{"compound": "SrCuGaP₂", "space_group": "I-4m2, no. 119", "system": "on the lattice of BaCuGaP2", "method": "rev-vdW-DF2", "remark": "doubtful", "density of states within about 0.2 eV of the Fermi level [states/eV per atom]": 0.061}
{"compound": "TiW₂", "space_group": "Fmmm, no. 69", "method": "DFT-PBE", "transverse speed of sound in a polycrystal [km/s]": 2.461, "elastic Debye temperature [K]": 324.9}
{"compound": "Hg₃S₂Se", "space_group": "P3m1, no. 156", "method": "Stillinger-Weber (force field)", "remark": "without LO-TO splitting", "highest zone-center phonon [cm-1]": 343}
{"compound": "LiGaSe₂", "space_group": "Ibam, no. 72", "method": "MACE-MPA-0 (machine-learned potential)", "remark": "without LO-TO splitting", "highest zone-center phonon [cm-1]": 314}
{"compound": "SnSiO4", "space_group": "P21", "system": "-0.8% biaxial strain in the (100) plane", "method": "DFT-PBE", "longest distance from Si to its first shell of neighbours [Å]": 1.641, "strain normal to the (100) plane [%]": 0.652}
{"compound": "NbTeF₂", "space_group": "P4/mmm, no. 123", "method": "SCAN", "density of states within about 0.2 eV of the Fermi level [states/eV per atom]": 0.603, "mean Fermi velocity [10⁵ m/s]": 4.374}
{"compound": "NbOS", "system": "sheet", "method": "DFT-PBEsol", "mean distance to the nearest neighbour [Å]": 2.205, "height between the outermost atoms [Å]": 2.707, "lattice constant a [Å]": 3.120, "mean distance from the S site to its 4 nearest neighbours [Å]": 2.515}
{"compound": "Mg₂TiGeO₆", "space_group": "R3, no. 146", "system": "at 15 GPa", "method": "DFT (r2SCAN)", "change in volume [%]": -6.768}